DFT results

| Compound | Symmetry | System | Functional | Remark | Result |
|---|---|---|---|---|---|
| BaZnAsF | P4/nmm, No. 129 | O_F center, under the most favorable growth conditions for the defect | r2SCAN with HSE06 band edges | - | formation energy (charge 0, Fermi level at VBM) 0.67 eV; formation energy (charge -1, Fermi level at VBM) 0.70 eV |
| wadsleyite (Mg2SiO4) | - | F_O center, 4e position (0, 0.25, 0.78), grown under conditions most conducive to this defect | r2SCAN with HSE06 band edges | - | formation energy (charge +1, Fermi level at VBM) -3.38 eV; formation energy (charge 0, Fermi level at VBM) 3.15 eV; formation energy (charge -1, Fermi level at VBM) 9.95 eV |
| Sr3WO6 | R-3 | V on W's site, site 3a at 0 0 0, in the growth that favours it most | r2SCAN with HSE06 band edges | further charges may be stable | formation energy (charge +1, Fermi level at VBM) 1.20 eV |
| Hf2N2S | P-3m1 | O on N's site, in the growth that favours it most | r2SCAN with HSE06 band edges | further charges may be stable | formation energy (charge +1, Fermi level at VBM) -1.47 eV; formation energy (charge 0, Fermi level at VBM) 0.28 eV |
| Ba3ZnNb2O9 | P-3m1, No. 164 | Vac_Nb center, under the most favorable growth conditions for the defect | r2SCAN with HSE06 band edges | - | formation energy (charge +3, Fermi level at VBM) 0.43 eV; formation energy (charge +2, Fermi level at VBM) 1.81 eV; formation energy (charge 0, Fermi level at VBM) 4.02 eV; formation energy (charge -1, Fermi level at VBM) 5.92 eV; formation energy (charge -2, Fermi level at VBM) 8.39 eV; formation energy (charge -3, Fermi level at VBM) 10.79 eV |
| CdSiP2 | I-42d | Cd vacancy, in the growth that favours it most | r2SCAN with HSE06 band edges | - | formation energy (charge +1, Fermi level at VBM) 2.94 eV; formation energy (charge -1, Fermi level at VBM) 3.06 eV; formation energy (charge -2, Fermi level at VBM) 3.68 eV |
| Mg3(BO3)2 | Pnnm, No. 58 | Ge_B center, under the most favorable growth conditions for the defect | r2SCAN with HSE06 band edges | - | formation energy (charge +1, Fermi level at VBM) -1.56 eV |
| Sr2GeO4 | Pna21, No. 33 | O_i center, under the most favorable growth conditions for the defect | r2SCAN with HSE06 band edges | further charges may be stable | formation energy (charge +2, Fermi level at VBM) 0.58 eV |